DFT results

Q: What does PBEsol on rescaled r2SCAN geometries (VASP) give for interstitial Ar atom at an intrinsic stacking fault (ISF) on (111) in cubic Si (space group No. 227) (charge 0) (remark: not checked against measurements)?
A: The segregation energy (on the lowest site in the fault, negative if bound) is -1.571 eV.

Q: What does RPBE on rescaled r2SCAN geometries (VASP) give for Al-site Zn at the (111) ISF in cubic Al (space group No. 225) (remark: not checked against measurements)?
A: The segregation energy (on the site nearest the fault plane, negative if bound) is 0.005 eV and the segregation energy (on the lowest site near the fault, negative if bound) is -0.009 eV.

Q: What does PBEsol on r2SCAN geometries give for manganese on a ruthenium site at a coherent twin boundary (CTB) on (10-12) in hexagonal Ru (space group No. 194) (remark: not checked against measurements; this method finds another magnetic state)?
A: The segregation energy (on the tighter site in the fault plane, negative if bound) is -0.509 eV.

Q: What does HSE06 on r2SCAN geometries give for the Cu interstitial at the (11-20) prismatic stacking fault in hexagonal GaN (space group No. 186) (with a shift of 1/2[1-101], charge +1) (remark: not checked against measurements)?
A: The segregation energy (on the lowest site in the fault, negative if bound) is -2.427 eV.

Q: What does PBEsol on r2SCAN geometries give for Nb on W's site at the top of the slip by 1/2[11-1] on (112) in W (space group Im-3m) (remark: not checked against measurements)?
A: The segregation energy (on the site nearest the fault plane, negative if bound) is 0.020 eV.

Task: estimate the PBEsol on r2SCAN geometries result for Ir on Cu's site at the top of the slip by 1/6[11-2] on (111) in Cu (space group Fm-3m) (remark: not checked against measurements).
Answer: segregation energy (on the site nearest the fault plane, negative if bound) 0.007 eV and segregation energy (on the lowest site near the fault, negative if bound) -0.009 eV

Task: estimate the PBEsol on r2SCAN geometries result for Br on Te's site at the coherent twin boundary on (111) in ZnTe (space group F-43m) (a rotation twin, charge +1) (remark: not checked against measurements).
Answer: segregation energy (on the site nearest the fault plane, negative if bound, from the side of the polar fault on which the guest's energy is lower) -0.011 eV

Q: What does RPBE on r2SCAN geometries give for iron on an aluminum site at an antiphase domain boundary lying on (110) in cubic NiAl (space group No. 221) (with a shift of 1/2[1-11], after sliding sideways from the ideal structure) (remark: not checked against measurements)?
A: The segregation energy (on the site nearest the fault plane, negative if bound) is -0.101 eV.

Q: What does PBEsol on r2SCAN geometries give for a Ta vacancy at the coherent (112) twin boundary in cubic Ta (space group No. 229) (after sliding sideways from the ideal structure) (remark: not checked against measurements; the reference site may not be converged; may be too low, as whole planes slid)?
A: The segregation energy (on the site nearest the fault plane, negative if bound) is -0.058 eV and the segregation energy (on the lowest site near the fault, negative if bound) is -0.410 eV.

Task: estimate the PBEsol on r2SCAN geometries result for the Al vacancy at the unstable stacking fault for [001] slip on (110) in cubic RuAl (space group No. 221) (remark: not checked against measurements; the reference site may not be converged; the straight path's top, though a path that relaxes sideways is lower).
Answer: segregation energy (on the site nearest the fault plane, negative if bound) -0.580 eV

Task: estimate the DFT (r2SCAN) result for Hf replacing Al at an intrinsic superlattice stacking fault with (111) fault plane in cubic Al3Sc (space group No. 221) (with a shift of 1/3[-1-12]) (remark: not checked against measurements).
Answer: segregation energy (on the site nearest the fault plane, negative if bound) -0.143 eV, segregation energy (on the lowest site near the fault, negative if bound) -0.236 eV and change in the fault energy per 1% of sites (estimated for a dilute random solution) -18.9 mJ/m²

Task: estimate the RPBE on rescaled rev-vdW-DF2 geometries result for one W atom filling a single Si vacancy 0.4 Å beneath the Sc-terminated (010) facet of ScSi (axes c < a < b) (remark: the same calculation in rev-vdW-DF2 missed its lab check on pure metals; reference state: run without spin, though it may be magnetic).
Answer: segregation energy (from the like site 5.4 Å deep, negative if this site is favored) -0.13 eV

Q: What does r2SCAN (VASP) give for Ga-site Be at the (111) ISF in cubic GaP (space group No. 216) (charge -1) (remark: not checked against measurements; uncertain by about 0.005 eV from the potential step across the fault)?
A: The segregation energy (on the site nearest the fault plane, negative if bound, from the side of the polar fault on which the guest's energy is lower) is 0.043 eV and the segregation energy (on the lowest site near the fault, negative if bound, from the side of the polar fault on which the guest's energy is lower) is 0.005 eV.

Q: What does PBEsol on rescaled r2SCAN geometries (VASP) give for interstitial Cu at the single Shockley stacking fault (3,1) on (0001) in SiC (space group P63mc) (4H polytype, Zhdanov numbers counted towards the Si face, charge +1) (remark: not checked against measurements; uncertain by about 0.005 eV from the potential step across the fault)?
A: The segregation energy (on the lowest site in or beside the fault, negative if bound, from the side of the polar fault on which the guest's energy is lower) is 0.010 eV.

Task: estimate the HSE06 on r2SCAN geometries result for Ag solute atom at an Cd lattice site near the I2 SF on (0001) of hexagonal CdS (space group No. 186) (charge -1) (remark: not checked against measurements).
Answer: segregation energy (on the site nearest the fault plane, negative if bound, from the side of the polar fault on which the guest's energy is lower) 0.023 eV and segregation energy (on the lowest site near the fault, negative if bound, from the side of the polar fault on which the guest's energy is lower) -0.002 eV

Task: estimate the PBEsol on rescaled r2SCAN geometries (VASP) result for Ge-site P substitution at the I3 (T2) fault lying in the (0001) plane of hexagonal Ge (space group No. 194) (charge +1) (remark: not checked against measurements).
Answer: segregation energy (on the site nearest the fault plane, negative if bound) 0.005 eV and segregation energy (on the lowest site near the fault, negative if bound) 0.006 eV

Q: What does PBEsol on r2SCAN geometries give for substitutional As on the Al site at the (11-20) prismatic stacking fault in hexagonal AlN (space group No. 186) (with a shift of 1/2[1-101], charge 0) (remark: not checked against measurements)?
A: The segregation energy (on the site nearest the fault plane, negative if bound) is -0.957 eV.

Q: What does HSE06 on r2SCAN geometries give for gallium on an aluminum site at an antiphase domain boundary lying on (110) in cubic AlAs (space group No. 216) (after sliding sideways from the ideal structure, charge 0) (remark: not checked against measurements)?
A: The segregation energy (on the site nearest the fault plane, negative if bound) is -0.335 eV.

Q: What does PBEsol on r2SCAN geometries give for tellurium on a niobium site at a coherent twin boundary (CTB) on (112) in cubic Nb (space group No. 229) (after sliding sideways from the ideal structure) (remark: not checked against measurements; the reference site may not be converged)?
A: The segregation energy (on the site nearest the fault plane, negative if bound) is -0.094 eV.

Task: estimate the PBEsol on r2SCAN geometries result for Sn on Si's site at the stacking fault on (110) in MoSi2 (space group I4/mmm) (with a shift of 1/4[1-11]) (remark: not checked against measurements).
Answer: segregation energy (on the site nearest the fault plane, negative if bound) 0.140 eV and segregation energy (on the lowest site near the fault, negative if bound) -0.013 eV

Q: What does BEEF-vdW on rescaled rev-vdW-DF2 geometries give for one B atom filling a single Zr vacancy 1.1 Å beneath the Si-terminated (021) facet of ZrSi2 (axes c < a < b, B relaxes off the site) (remark: the same calculation in rev-vdW-DF2 missed its lab check on pure metals; metastable, as a structure with a displaced host atom lies over 1 eV lower; reference state: a host atom moved far off its site; reference state: metastable, as the impurity lies lower away from the site)?
A: The segregation energy (from the like site 4.6 Å deep, negative if this site is favored) is -1.04 eV.

Task: estimate the RPBE on r2SCAN geometries result for Mo_Au at the unstable stacking fault along the 1/6[11-2] slip path on (111) in cubic Au (space group No. 225) (remark: not checked against measurements).
Answer: segregation energy (on the site nearest the fault plane, negative if bound) 0.099 eV and segregation energy (on the lowest site near the fault, negative if bound) 0.006 eV

Task: estimate the BEEF-vdW on rescaled rev-vdW-DF2 geometries result for Co/Si-terminated CoSi(100) with one Si atom 0.6 Å below the surface replaced by C (C relaxes off the site) (remark: the same calculation in rev-vdW-DF2 missed its lab check on pure metals).
Answer: segregation energy (from the like site 4.4 Å deep, negative if this site is favored) -0.89 eV

Task: estimate the RPBE on rescaled rev-vdW-DF2 geometries result for one Sb atom filling a single Ta vacancy 0.8 Å beneath the Si-terminated (10-12) facet of TaSi2 (Sb relaxes off the site) (remark: the same calculation in rev-vdW-DF2 missed its lab check on pure metals; metastable, as the impurity lies lower away from the site; reference state: metastable, as a structure with a displaced host atom lies lower).
Answer: segregation energy (from the like site 4.2 Å deep, negative if this site is favored) -3.38 eV